Calculated properties

yttrium monosilicide (space group Cmcm) / r²SCAN / free-carrier plasma frequency: 3.17 eV / rms band velocity at the Fermi level: 3.89 ×10⁵ m/s / ρ0 × λ: 20.6 ×10⁻¹⁶ Ω m² / minimum plasma frequency: 2.59 eV / maximum plasma energy ħω_p: 3.45 eV / electrical resistivity times electron mean free path (ρ·λ) for transport along the best axis: 16.8 ×10⁻¹⁶ Ω m²
La3CoIn3Si2 (space group P-62m) / r²SCAN / free-carrier plasma frequency: 2.01 eV / rms band velocity at the Fermi level: 3.48 ×10⁵ m/s / ρ0 × λ: 45.0 ×10⁻¹⁶ Ω m² / minimum plasma frequency: 1.84 eV / maximum plasma energy ħω_p: 2.32 eV / electrical resistivity times electron mean free path (ρ·λ) for transport along the best axis: 33.6 ×10⁻¹⁶ Ω m²
Ti₂Ta₃Ge₃ (space group P6₃/mcm) / r²SCAN / free-carrier plasma frequency: 2.86 eV / rms band velocity at the Fermi level: 2.34 ×10⁵ m/s / ρ0 × λ: 16.1 ×10⁻¹⁶ Ω m² / minimum plasma frequency: 1.99 eV / maximum plasma energy ħω_p: 4.07 eV / electrical resistivity times electron mean free path (ρ·λ) for transport along the best axis: 9.31 ×10⁻¹⁶ Ω m²
HoRu₂SiC (space group Cmcm) / r²SCAN / free-carrier plasma frequency: 3.46 eV / rms band velocity at the Fermi level: 3.95 ×10⁵ m/s / ρ0 × λ: 17.2 ×10⁻¹⁶ Ω m² / minimum plasma frequency: 2.90 eV / maximum plasma energy ħω_p: 3.93 eV / electrical resistivity times electron mean free path (ρ·λ) for transport along the best axis: 13.5 ×10⁻¹⁶ Ω m²